Calculations on a free-standing (111) slab of monoclinic (P21/c) ZrO2 with 8 cation layers (bare) with r²SCAN+rVV10 (remark: not checked against measurements; the k-mesh can miss a band edge) yield an E_vac − E_CBM(bulk) averaged over both faces of 3.09 eV.